Computed values

Crystal & Symmetry & Functional & Result \\
\hline
ordered ZnSe₀.₅S₀.₅ & P3m1 & r²SCAN+D3(BJ)-ATM & lowest zone-centre optic mode frequency (negative when imaginary) 46.55 cm⁻¹ \\
thorium(IV) selenide & Pnma & WC & computed E_g 0.60 eV \\